Within DD-PBE0 on HSE06 geometries, the B$_{Al}$-Ca$_{Al}$ complex in wurtzite aluminum nitride (charge 0, spin 1/2, about Cs symmetry, nucleus: Al with 4 N at 1.88 to 1.90 Å, 4.59 Å from the atom with the most spin, mean of 2 alike) is found to have a ²⁷Al nuclear quadrupole coupling constant (NQCC) of 1.02 MHz and a net spin within the atom's Voronoi cell of 0.004 electrons.
The point defect Re$_{Al}$ in α-aluminum oxide (#167) (charge +1, spin 3/2, about C3 symmetry, nucleus: Al with 6 O at 1.84 to 1.99 Å, 3.56 Å from the atom with the most spin, mean of 3 alike) was studied in r²SCAN on HSE06 geometries, where its ²⁷Al nuclear quadrupole coupling constant (NQCC) equals 2.66 MHz and its net spin within the atom's Voronoi cell equals 0.005 electrons.